{"compound": "clean amorphous Al₂O₃", "system": "reaction MoO2Cl2 → MoO2Cl* + Cl* at a full inhibitor layer of (dimethylamino)trimethylsilane (bound by SiMe3(NMe2) → SiC4H12N* + CH3*; 0.9 per nm²), at a gas pressure of 10 Pa, in a 1.11 nm² simulation cell", "method": "transition-state theory on optB88-vdW//r2SCAN+rVV10", "remark": "not checked against measurements; one patch of a glass that a learned potential made; with estimated vibrations", "Arrhenius activation energy referenced to the adsorbed state at 400 °C [eV]": 1.32, "log10(k/s⁻¹) from the adsorbed state at 400 °C": 3.3, "base-10 logarithm of the reverse rate coefficient in s⁻¹ at 400 °C": 7.8, "log10 of the forward rate per site in s⁻¹ at 400 °C, ignoring the reverse reaction": 1.3}